DFT results

Calculations on the gas-phase dissociation Ge(OH)(iPr-amd)⁺ → Ge(iPr-amd)⁺ + OH (iPr-amd: N,N'-diisopropylacetamidinato) with ωB97M-V//ωB97X-D3(BJ) (remark: not checked against measurements) yield a dissociation energy at 0 K of 2.28 eV.